{"formula": "shorted FeCAP made of (001)-oriented Pca21 Hf0.5Zr0.5O2 and Mo(110) electrodes", "case": "8 cation layers thick, ordered alloy, bcc Mo strained to match the film, abrupt single-domain model, polarization referenced to cubic fluorite, top interface with all outermost cations replaced by La and 1/2 O removed per outermost cation, polarization pointing toward that interface", "xc": "RPBE on r2SCAN+rVV10 geometries", "remark": "not checked against measurements", "out-of-plane electric field in the film (negative if it opposes the polarization) [MV/cm]": -0.1}